According to DFT (r2SCAN), the (001) facet of AuMg (space group I41/amd) has a vacuum work function of 3.97 eV.
At the DFT (r2SCAN) level, the (112) surface of Hf2SnO2 (space group I4/mmm) shows a vacuum work function of 3.62 eV.
According to DFT (r2SCAN), the (001) facet of Fe2Mn (space group Cmcm) has a vacuum work function of 4.64 eV.
At the DFT (r2SCAN) level, the (109) facet of Mg2Y7H10 (space group I4/mmm) shows a vacuum work function of 3.30 eV.
At the DFT (r2SCAN) level, the (112) facet of NiCuCa2N2 (space group P42/mnm) shows a vacuum work function of 3.21 eV.
At the r²SCAN+rVV10 level, the (0001) facet of Pb2PdSe (space group R-3m) shows a vacuum work function of 4.89 eV.
At the DFT (r2SCAN) level, the (106) facet of CoCrErSi2 (space group P4/mmm) shows a vacuum work function of 4.07 eV.
At the r²SCAN+D4 level, the (111) facet of CdLi2Ge (space group Fm-3m) shows a vacuum work function of 3.32 eV.